Simulation summary

Compound & System & Functional & Remark & C Bader charge (ground state) [e] & Bader charge of C with the core hole (hole charge included) [e] & Gain in QTAIM electron population of the adsorbate due to the core hole (exaggerates the charge transfer) \\
\hline
(101) face of alpha-cristobalite SiO$_2$ carrying 4.9 hydroxyls per square nanometre as single silanols & C atom (in C12H34HfN4; bonded to 3 H and N; C-N 1.45 Å) of reacted Hf(NEtMe)4 (turned into C12H34HfN4 (with H2 from the slab, on O)), coverage 0.61 × 10¹⁴ cm⁻² & r2SCAN on r2SCAN+rVV10 geometries & other products may be lower & 0.37 & -0.76 & 0.10 \\